Computed values

According to PBEsol ΔSCF on HSE06 geometries, a Ga atom (bonded to 1 O at 2.04 Å and 3 As at 2.42 to 2.49 Å; 2.4 Å from the defect's centre; 1.1 Å into the GaAs from the interface) at an As dangling bond (backed by three Ga) (charge -1; 0.7 Å into the GaAs from the interface) in a stack of HfO2 on (110) GaAs (remark: atoms' shifts narrowly missed their lab check; one small model of the interface) has a ΔBE(Ga 2p) vs. the interior average of defect-free GaAs of -0.14 eV, an initial-state contribution to the Ga 2p core-level shift relative to the mean line position inside defect-free GaAs of -0.42 eV and a Ga 2p final-state shift vs. the average peak position in the interior of the pristine GaAs of 0.28 eV.
According to HSE06 ΔSCF on r²SCAN geometries, a Ga atom (neighbours O at 1.83, 1.87 and 1.89 Å; H at 1.56 Å; nearest metal Ga at 3.01 Å; 1.56 Å from the defect) at an O vacancy with one H 3.9 Å away (charge +1; as H on metal; the missing O was bonded to 3 Ga; the metals nearest to the vacant site are Ga at 1.8 Å, Ga at 2.1 Å, Ga at 2.4 Å, Ga at 2.9 Å and Ga at 3.2 Å) in amorphous oxide of Ga and Zn in the atomic ratio 5:1 (remark: not checked against measurements; a learned potential made the glass; without the cell's charged background, about 0.2 eV higher per unit of positive charge) has a core-electron binding energy shift ΔCEBE of Ga 2p from the Ga mean in the defect-free film of 0.02 eV.
According to HSE06 ΔSCF on r²SCAN geometries, a Ga atom (with a share of the trapped electrons; neighbours O at 1.90, 1.90 and 1.94 Å; H at 2.13 Å; nearest metal Ga at 2.41 Å; 1.68 Å from the defect) at an O vacancy holding one H (charge -1; as H on metal; the missing O was bonded to 3 Ga; nearest metals Ga at 1.7 Å, Ga at 1.7 Å, Ga at 2.0 Å, Ga at 3.3 Å and Ga at 3.3 Å) in amorphous Ga2O3 (remark: not checked against measurements; a learned potential made the glass; metals trap two of the electrons; without the cell's charged background, about 0.2 eV higher per unit of positive charge) has a core-electron binding energy shift ΔCEBE of Ga 2p from the Ga mean in the defect-free film of -1.00 eV.
According to HSE06 ΔSCF on r²SCAN geometries, a Ga atom (with a share of the trapped electrons; neighbours O at 1.94, 1.94 and 2.02 Å; nearest metal Zn at 2.43 Å; 1.6 Å from the defect) at an O vacancy holding one H (charge -1; as H on metal; the missing O was bonded to 1 Ga and 2 Zn; nearest metals Zn at 1.5 Å, Ga at 1.6 Å, Zn at 1.9 Å, Ga at 3.2 Å and Zn at 3.2 Å) in amorphous oxide of Ga and Zn in the atomic ratio 1:2 (remark: not checked against measurements; a learned potential made the glass; metals trap two of the electrons, and in HSE06 such forms are almost never as stable as charge +1; without the cell's charged background, about 0.2 eV higher per unit of positive charge) has a core-electron binding energy shift ΔCEBE of Ga 2p from the Ga mean in the defect-free film of -0.67 eV.
According to r²SCAN ΔSCF, a Ga atom (with a share of the trapped electrons; neighbours O at 1.91, 1.94, 2.09 and 2.25 Å; nearest metal Ga at 2.65 Å; 1.48 Å from the defect) at an O vacancy (charge 0; the missing O was bonded to 3 Ga; nearest metals Ga at 1.5 Å, Ga at 1.6 Å, Ga at 2.1 Å, Ga at 3.3 Å and Ga at 3.4 Å) in amorphous oxide of In and Ga in the atomic ratio 1:5 (remark: not checked against measurements; a learned potential made the glass) has a core-electron binding energy shift ΔCEBE of Ga 2p from the Ga mean in the defect-free film of 0.00 eV.
At the r²SCAN ΔSCF on HSE06 geometries level, a Ga atom (bonded to 3 N at 1.97 to 2.08 Å and 1 Ga at 2.67 Å; 1.8 Å from the defect's centre; 0.9 Å into the GaN from the interface at the Ga face (0001) of GaN) at an N vacancy (charge -1; 1.6 Å into the GaN from the interface at the Ga face (0001) of GaN) in a stack of pseudomorphic Al0.25Ga0.75N on GaN(0001) (remark: atoms' shifts narrowly missed their lab check; one small model of the interface; the alloy is an ordered stand-in) shows a ΔBE (Ga 2p, same atom, with defect minus without) of -0.85 eV.
According to LAK ΔSCF on r²SCAN geometries, a Ga atom (neighbours O at 1.88, 1.90, 1.97 and 2.01 Å; H at 1.65 Å; nearest metal Ga at 2.94 Å; 1.65 Å from the defect) at an O vacancy holding one H (charge +1; as H on metal; the missing O was bonded to 2 Ga and 1 Zn; nearest metals Zn at 1.7 Å, Ga at 1.8 Å, Ga at 3.1 Å, Ga at 3.3 Å and Ga at 3.3 Å) in amorphous oxide of Ga and Zn in the atomic ratio 2:1 (remark: not checked against measurements; a learned potential made the glass; without the cell's charged background, about 0.2 eV higher per unit of positive charge) has a core-electron binding energy shift ΔCEBE of Ga 2p from the Ga mean in the defect-free film of 0.08 eV.
At the HSE06 ΔSCF on r²SCAN geometries level, the Ga–vacancy pair (V_Ge–Ga_Ge) in Ge (at the measured lattice, charge -3, atom: Ga with 3 Ge at 2.42 to 2.43 Å, part of the defect) (remark: such values missed their lab check, which had only other elements; one k-point can split like atoms by about 0.3 eV; less sure, as charge may have moved towards the hole) shows a Ga 2p XPS chemical shift vs. Ga on the Ge site (q = -1) of 0.29 eV.